First-principles data

At the PBEsol ΔSCF on r²SCAN+rVV10 geometries level, a surface Mo atom (bonded to 2 O and 10 Mo, and to N of the adsorbate; 1.0 Å below the adsorbate-free surface's top heavy atom) beside reacted Hf(NEtMe)4 (split into C9H24HfN3 (on Mo and O) and C3H8N (on Mo)) on (110) surface of molybdenum with a 2×1 superstructure of oxygen in threefold hollows at half-monolayer coverage (surface coverage 0.55 nm⁻²) (remark: its lab check passed, but had no case like this; other products may be lower) shows a Mo 3d5/2 BE (vs. E_F, one-point calibration to experiment) of 228.34 eV and a Mo 3d5/2 relative binding energy (substrate line set to zero) of 0.44 eV.